Simulation summary

* Li₄As₂O₇ (P1̄, #2): r²SCAN shifted to the HSE06 gap refractive index at long wavelengths 1.63, electronic permittivity 2.65, refractive index at 589 nm 1.64, birefringence at long wavelengths 0.011, birefringence at 589 nm 0.012, Abbe number 57
* Ni2Mn3O8 (Pmn21): r²SCAN+U shifted to the HSE06 gap refractive index at long wavelengths 2.46, electronic permittivity 6.03, refractive index at 589 nm 2.61, birefringence at long wavelengths 0.161, birefringence at 589 nm 0.191, Abbe number 11
* RaAg₂SiS₄ (I222, #23): r²SCAN shifted to the HSE06 gap refractive index at long wavelengths 2.32, electronic permittivity 5.38, refractive index at 589 nm 2.43, birefringence at long wavelengths 0.101, birefringence at 589 nm 0.111, onset of direct absorption at 1 per μm 3.39 eV
* NpOCl2 (Immm): r²SCAN+rVV10 shifted to the HSE06 gap refractive index at long wavelengths 1.90, electronic permittivity 3.61, refractive index at 589 nm 1.94, birefringence at long wavelengths 0.183, birefringence at 589 nm 0.199, Abbe number 30
* BiGa₂BO₆ (C2/c, #15): r²SCAN shifted to the HSE06 gap refractive index at long wavelengths 1.98, electronic permittivity 3.92, refractive index at 589 nm 2.03, birefringence at long wavelengths 0.077, birefringence at 589 nm 0.078, Abbe number 28
* LiLaOS (P4/nmm, #129): r²SCAN shifted to the HSE06 gap refractive index at long wavelengths 2.16, electronic permittivity 4.67, refractive index at 589 nm 2.23, birefringence at long wavelengths 0.048, birefringence at 589 nm 0.052, Abbe number 23
* RbBa₂NpO₅ (Immm, #71): r²SCAN shifted to the HSE06 gap refractive index at long wavelengths 1.88, electronic permittivity 3.52, refractive index at 589 nm 1.91, birefringence at long wavelengths 0.084, birefringence at 589 nm 0.088, Abbe number 34
* Li₂BaGeSe₂S₂ (C2, #5): r²SCAN shifted to the HSE06 gap refractive index at long wavelengths 2.22, electronic permittivity 4.91, refractive index at 589 nm 2.32, birefringence at long wavelengths 0.029, birefringence at 589 nm 0.040, onset of direct absorption at 1 per μm 3.71 eV
* Li₂CuF₆ (Pnnm, #58): r²SCAN shifted to the HSE06 gap refractive index at long wavelengths 1.83, electronic permittivity 3.34, refractive index at 589 nm 1.98, birefringence at long wavelengths 0.150, birefringence at 589 nm 0.217, onset of direct absorption at 1 per μm 2.25 eV
* Ba₂CuF₆ (C2/m, #12): r²SCAN shifted to the HSE06 gap refractive index at long wavelengths 1.55, electronic permittivity 2.41, refractive index at 589 nm 1.56, birefringence at long wavelengths 0.022, birefringence at 589 nm 0.023, Abbe number 96
* Cs₂C₂ (P6̄2m, #189): r²SCAN shifted to the HSE06 gap refractive index at long wavelengths 1.74, electronic permittivity 3.03, refractive index at 589 nm 1.78, birefringence at long wavelengths 0.119, birefringence at 589 nm 0.134, Abbe number 25
* Na₂TlPuCl₆ (R3, #146): r²SCAN+rVV10 shifted to the HSE06 gap refractive index at long wavelengths 1.68, electronic permittivity 2.83, refractive index at 589 nm 1.70, birefringence at long wavelengths 0.014, birefringence at 589 nm 0.015, Abbe number 46
* SrYInCl₆ (P3̄1c, #163): r²SCAN+rVV10 shifted to the HSE06 gap refractive index at long wavelengths 1.77, electronic permittivity 3.14, refractive index at 589 nm 1.82, birefringence at long wavelengths 0.022, birefringence at 589 nm 0.022, Abbe number 24
* Ra₂InRuO₆ (Fm3̄m, #225): r²SCAN shifted to the HSE06 gap refractive index at long wavelengths 2.35, electronic permittivity 5.51, refractive index at 589 nm 2.51, onset of direct absorption at 1 per μm 2.74 eV, calculated onset above band gap 0.25 eV, onset of direct absorption at 10 per μm 2.92 eV
* TmZn₃P₃ (P6₃/mmc, #194): r²SCAN shifted to the HSE06 gap refractive index at long wavelengths 3.28, electronic permittivity 10.8, refractive index at 589 nm 3.90, birefringence at long wavelengths 0.032, birefringence at 589 nm 0.039, onset of direct absorption at 1 per μm 2.19 eV
* K₆TcF₁₂ (P1̄, #2): r²SCAN shifted to the HSE06 gap refractive index at long wavelengths 1.54, electronic permittivity 2.37, refractive index at 589 nm 1.39, birefringence at long wavelengths 0.209, birefringence at 589 nm 0.206, onset of direct absorption at 1 per μm 1.50 eV